DFT results

orthorhombic Mn$_9$Fe$_4$Ga$_{11}$ (Cmmm, No. 65) | r²SCAN | ρλ along the worst axis: 39.1 ×10⁻¹⁶ Ω m² | spin polarization of the current: -1 %
monoclinic Sr$_2$ZnBiP (P2$_1$/m, No. 11) | r²SCAN+rVV10 | volume: 30.6 A^3/atom
tetragonal Ag$_2$HgSiS$_4$ (I-42m, No. 121) | r²SCAN | 11 component of the elastic stiffness tensor in Voigt notation: 77.4 GPa | 12 component of the elastic stiffness tensor in Voigt notation: 56.1 GPa | 13 component of the elastic stiffness tensor in Voigt notation: 54.7 GPa | 33 component of the elastic stiffness tensor in Voigt notation: 79.8 GPa | 44 component of the elastic stiffness tensor in Voigt notation: 19.0 GPa | 66 component of the elastic stiffness tensor in Voigt notation: 25.9 GPa
RbZn2InBr6 (C2/c) | r²SCAN+rVV10 | formation enthalpy: -1.14 eV atom⁻¹
monoclinic C$_{17}$H$_{18}$O$_4$ (Cc, No. 9) | r²SCAN+rVV10 | 2p-projected electron count per C site in the occupied bands: 2.8 | DOS-weighted average of E − E$_{VBM}$ over occupied C 2p states: -5.57 eV | 1s-projected electron count per H site in the occupied bands: 0.6 | DOS-weighted average of E − E$_{VBM}$ over occupied H 1s states: -6.15 eV | 2p-projected electron count per O site in the occupied bands: 4.3 | DOS-weighted average of E − E$_{VBM}$ over occupied O 2p states: -5.42 eV
monoclinic LiLaMg$_{11}$ (C2/m, No. 12) | r²SCAN | orbital-resolved DOS at E$_F$ for La 5d (eV⁻¹ per La atom): 1.35 | orbital-resolved DOS at E$_F$ for La 4f (eV⁻¹ per La atom): 0.080
trigonal K$_3$PdPu$_2$O$_9$ (P-3m1, No. 164) | HSE06 | computed band gap: 0.00 eV
huntite-type YbAl$_3$(BO$_3$)$_4$ | r²SCAN | ab-plane hole mass: 18 mₑ